Calculated properties

ReMnSrBa$_2$O$_8$ in R3m
functional: HSE
remark: doubtful: the cell and its end members may not have kept one structure
ΔE$_{mix}$ vs. R-3m Ba$_2$SrMn$_2$O$_8$ and R-3m Ba$_2$SrRe$_2$O$_8$: 12.67 meV atom⁻¹